First-principles data

- beta-Si3N4 (P6_3/m, hexagonal), substitutional germanium on the nitrogen site, charge 0, spin 1/2, on the N site with 3 Si at a mean 1.73 Å, about C3h symmetry, nucleus: Si with 4 N at 1.71 to 1.74 Å, 4.4 Å from the atom with the most spin, mean of 6 alike: HSE06 (remark: this charge is never the stable one; the isotropic part lacks core polarization) ²⁹Si isotropic hyperfine coupling constant -4.14 MHz, anisotropic ²⁹Si hyperfine constant b (A∥ = a + 2b) -0.48 MHz
- diamond cubic Si, tin–vacancy pair, charge -1, spin 1/2, about C2h symmetry, nucleus: Si with 4 Si at 2.36 to 2.38 Å, 6.69 Å from the atom with the most spin, mean of 2 alike: HSE06 (remark: sensitive to the k-mesh; the isotropic part lacks core polarization) ²⁹Si isotropic hyperfine coupling constant 4.76 MHz, anisotropic ²⁹Si hyperfine constant b (A∥ = a + 2b) 0.58 MHz
- 4H-SiC (P63mc), N on C's site next to interstitial F, 4H polytype, charge +1, spin 1/2, on the quasi-cubic site of C, about Cs symmetry, nucleus: Si with 1 N at 1.79 Å and 3 C at 1.86 to 1.88 Å, 1.79 Å from the atom with the most spin, mean of 2 alike: HSE06 (remark: this charge is never the stable one; the isotropic part lacks core polarization) ²⁹Si isotropic hyperfine coupling constant 11.7 MHz, anisotropic ²⁹Si hyperfine constant b (A∥ = a + 2b) -0.96 MHz